DFT results

S2Se6TaW3 [Pm, No. 6] by HISS => near-Fermi-level density of states (DOS, window half-width ≈ 0.4 eV) 0.169 states/eV per atom
CoNiInSb [Pmma] by vdW-DF-cx => near-Fermi-level density of states (DOS, window half-width ≈ 0.4 eV) 0.729 states/eV per atom, spin polarisation near the Fermi level -31.09 %, max. atomic spin moment ms 0.714 μB